| Crystal | Symmetry | Case | Method | Remark | Result |
|---|---|---|---|---|---|
| Ti5Rh3 | P63/mcm | Mo substituting for Ti (8-fold site), 1 in 20 | rev-vdW-DF2 | doubtful: it includes the strain energy of another functional's geometry | substitutional energy 0.77 eV |
| scandium trifluoride (ScF$_3$) | R$\bar{3}$c | F$_{i}^{0}$ center, periodic cell with 32 atoms | DFT (PBEsol) | - | calculated largest E$_g$ near the Fermi energy 4.827 eV; calculated energy gap between occupied and unoccupied states 0.977 eV |